Task: estimate the PBEsol result for MgLa2Sn9 in P4/mmm.
Answer: density of states within about 0.4 eV of the Fermi level 0.503 states/eV per atom